Computed values

Calculations on AuO2 (space group Cmcm) (-1.6% uniaxial strain along [100]) with PBE+D3(BJ) yield a volume of 13.9 Å3/atom.

Calculations on PbCdSeTe (space group R3m, no. 160) with HSE06 yield a calculated minimum direct band gap of 1.249 eV.

Calculations on In4BP3Sb2 (space group R3m, no. 160) with PBEsol yield a density ρ of 5.157 g/cm^3, an average distance from each atom to its closest neighbor of 2.487 Å, a unit-cell edge length a of 4.150 Å, a unit-cell parameter c of 52.25 Å and an average nearest-neighbor distance at the 4-coordinate B site of 2.395 Å.

With PBE, we obtain for Bi3V3N8 (space group Pm, no. 6) (remark: without LO-TO splitting) a highest optical phonon frequency at Γ of 912 cm⁻¹.

Calculations on PtAu (space group Fd-3m) with PBEsol yield an E_form of 0.03 eV/atom.

Calculations on TaPtS4 (space group P2/m, no. 10) (at p = 1 GPa) with r2SCAN+D3(BJ) yield an electronic DOS in a window of about ±0.2 eV centered on the Fermi energy of 0.548 states/eV per atom.

Calculations on L12 TaIr3 (+2.25% biaxial (001) strain at constant perpendicular cell length) with CHGNet 0.3.0 (machine-learned potential) yield a min. optical phonon freq. at Γ (imag. as negative) of 12.51 cm⁻¹.

With GFN1-xTB (tight binding), we obtain for ordered Si0.5Ge0.5 (space group C2/m, no. 12) (+1.5% biaxial (100) strain at constant perpendicular cell length) (remark: doubtful) an effective mass of electrons of 0.32 m₀.

With HSE06, we obtain for TlO4Cl (space group F-43m, no. 216) a calculated VBM–CBM gap of 6.29 eV.

With r2SCAN+rVV10, we obtain for SnZnSSe (space group Pmc21, no. 26) a volume of 27.0 Å3/atom.

Calculations on GaAl2NP2 (space group Imm2, no. 44) with PET-OMAD-S (machine-learned potential) yield a volume of 16.7 Å3/atom.

Calculations on ZrP2S6 (space group Fdd2, no. 43) with HSE06@PBE yield a calculated minimum direct band gap of 3.260 eV.

Calculations on Sn2ZnS3 (space group P-3m1, no. 164) with PBE (remark: doubtful) yield an electronic DOS in a window of about ±0.2 eV centered on the Fermi energy of 0.043 states/eV per atom.

Calculations on BAl5As6 (space group Pmm2, no. 25) with GFN1-xTB (tight binding) yield a volume of 20.1 Å3/atom.

With PBE, we obtain for ordered Ga0.25Al0.75As (space group Pm, no. 6) (+1.5% [001]/[100] shear strain) an average distance from each atom to its closest neighbor of 2.478 Å, a shortest As–neighbor distance in the first coordination shell of 2.475 Å and a longest As bond length in the first coordination shell of 2.498 Å.

With MACE-MPA-0 (machine-learned potential), we obtain for TiMo3N4 (space group P2/m) (-0.8% biaxial strain in the (100) plane) a volume of 9.9 Å3/atom.

With r2SCAN, we obtain for ordered Ta0.5Nb0.5WO4 (space group Pm, no. 6) (+2% axial strain in the [001] direction) a unit-cell edge length a of 4.893 Å, a b-axis length of 2.762 Å, a unit-cell parameter c of 10.14 Å, a density ρ of 9.326 g/cm^3, an average distance from each atom to its closest neighbor of 1.985 Å and a shortest Nb–neighbor distance in the first coordination shell of 2.019 Å.

With SevenNet-0+D3(BJ) (machine-learned potential), we obtain for In3Se2S (space group Cm, no. 8) an E_form of -0.53 eV/atom.

Calculations on cubic LaAlO3 (space group Pm-3m) (+1% uniaxial strain along [110]) with PBE+D4 yield a calculated minimum direct band gap of 3.356 eV. In the lab, unstrained LaAlO3 (perovskite, R-3c) shows a band gap of 5.6 eV.

With SevenNet-0 (machine-learned potential), we obtain for PbCd3S4 (space group R3m, no. 160) a volume of 28.2 Å3/atom.

With PBE+D3(BJ), we obtain for AgAlOSe (space group Pmm2, no. 25) (at p = 1.5 GPa) a calculated VBM–CBM gap of 0.00 eV.

Calculations on HfSiO4 (space group R-3m, no. 166) with PBE0@PBE yield a calculated VBM–CBM gap of 6.22 eV. Experimentally, HfSiO4 (amorphous) has a band gap of 6.0 eV.

With HSE06, we obtain for ordered SnZr0.5Ti0.5O3 (space group Pmm2, no. 25) (remark: doubtful: the step to a band edge, which was taken from another method's bands, may not hold here) a calculated VBM–CBM gap of 2.80 eV.

With PBE, we obtain for V-phase Nb4Ni4Si7 a calculated band gap on the k-point mesh, which may exceed the true gap (0 if below 0.1 eV) of 0.00 eV.

With r2SCAN, we obtain for Pb2GaNbO6 (space group Amm2, no. 38) (remark: doubtful: it includes the strain energy of another functional's geometry) an E_form of -2.06 eV/atom.

With PBEsol, we obtain for SrAl4 (space group I4/mmm, no. 139) (remark: doubtful) an electronic DOS in a window of about ±0.2 eV centered on the Fermi energy of 0.240 states/eV per atom.

With PBE, we obtain for ordered Mg0.25Cd0.75Te (space group P3m1, no. 156) a bulk modulus K of 35 GPa.

Calculations on ordered FeGe0.25Si0.75 (space group R3, no. 146) (+3% biaxial strain parallel to (0001)) with PBE yield a net spin moment of 0.49 μB/atom.

With PBE+U, we obtain for Fe3ReO6 (space group P21/c, no. 14) a highest spin moment of any atom of 3.720 μB.

With LDA, we obtain for RhCu2Al6 (space group P2/m, no. 10) an electronic DOS in a window of about ±0.2 eV centered on the Fermi energy of 0.321 states/eV per atom.

With PBEsol, we obtain for YSc2AlN4 (space group P2/m, no. 10) (remark: without LO-TO splitting) a highest optical phonon frequency at Γ of 686 cm⁻¹.

Calculations on 4H-Ge (space group P63/mmc, no. 194) with GFN1-xTB (tight binding) yield a min. optical phonon freq. at Γ (imag. as negative) of 41.93 cm⁻¹.